Calculated properties

We ran r2SCAN+rVV10 on Sm2Te3 [Pnma] and found that its mean Bader charge (Sm) is 1.72 e and its mean Bader charge (Te) is -1.15 e.
When CePdZn [Pnma] is calculated with r²SCAN, the mean Bader charge (Ce) is 1.38 e, the mean Bader charge (Pd) is -1.20 e and the mean Bader charge (Zn) is -0.17 e.
When triclinic CsRbFe2Br8 [P-1] is calculated with r2SCAN+U+rVV10, the mean Bader charge (Cs) is 0.87 e, the mean Bader charge (Rb) is 0.88 e, the mean Bader charge (Fe) is 1.43 e and the mean Bader charge (Br) is -0.58 e.
We ran r2SCAN+rVV10 on (H3O)2ZrF6 [C2/c] and found that its mean Bader charge (Zr) is 2.89 e, its mean Bader charge (O) is -1.27 e, its mean Bader charge (H) is 0.70 e and its mean Bader charge (F) is -0.76 e.
We ran r2SCAN+rVV10 on C2H2Cs2N10 [P212121] and found that its mean Bader charge (Cs) is 0.89 e, its mean Bader charge (C) is 1.48 e, its mean Bader charge (N) is -0.57 e and its mean Bader charge (H) is 0.46 e.
When CaIrAl [Pbcm] is calculated with r²SCAN, the mean Bader charge (Ca) is 1.35 e, the mean Bader charge (Ir) is -3.04 e and the mean Bader charge (Al) is 1.69 e.
When monoclinic BaCoP [P2_1/c] is calculated with r²SCAN, the mean Bader charge (Ba) is 1.24 e, the mean Bader charge (Co) is -0.09 e and the mean Bader charge (P) is -1.15 e.
When triclinic tungsten nitride trichloride (WNCl3) [P-1] is calculated with r2SCAN+rVV10, the mean Bader charge (W) is 2.52 e, the mean Bader charge (N) is -1.06 e and the mean Bader charge (Cl) is -0.48 e.
We ran r²SCAN on tetragonal Sc4Pd3Ag [P4/mmm] and found that its mean Bader charge (Sc) is 1.59 e, its mean Bader charge (Pd) is -1.65 e and its mean Bader charge (Ag) is -1.39 e.
We ran r²SCAN on orthorhombic Sc4RhAu3 [Pmmm] and found that its mean Bader charge (Sc) is 1.64 e, its mean Bader charge (Rh) is -1.67 e and its mean Bader charge (Au) is -1.63 e.
When triclinic AsTe [P-1] is calculated with r2SCAN+rVV10, the mean Bader charge (As) is 0.06 e and the mean Bader charge (Te) is -0.06 e.
When hexagonal LaRhAs [P-6m2] is calculated with r²SCAN, the mean Bader charge (La) is 1.63 e, the mean Bader charge (Rh) is -0.80 e and the mean Bader charge (As) is -0.83 e.
When orthorhombic KSrMnO4 [P2_12_12_1] is calculated with r2SCAN+U, the mean Bader charge (K) is 0.85 e, the mean Bader charge (Sr) is 1.66 e, the mean Bader charge (Mn) is 1.94 e and the mean Bader charge (O) is -1.11 e.
When orthorhombic CsYMgS3 [Cmcm] is calculated with r2SCAN+rVV10, the mean Bader charge (Cs) is 0.83 e, the mean Bader charge (Y) is 2.03 e, the mean Bader charge (Mg) is 1.66 e and the mean Bader charge (S) is -1.51 e.
When monoclinic PbHf3O8 [P2] is calculated with r²SCAN, the mean Bader charge (Pb) is 2.22 e, the mean Bader charge (Hf) is 2.75 e and the mean Bader charge (O) is -1.31 e.
We ran r²SCAN on monoclinic Sr2AlS8O28 [P2_1/c] and found that its mean Bader charge (Sr) is 1.78 e, its mean Bader charge (Al) is 2.63 e, its mean Bader charge (S) is 4.03 e and its mean Bader charge (O) is -1.37 e.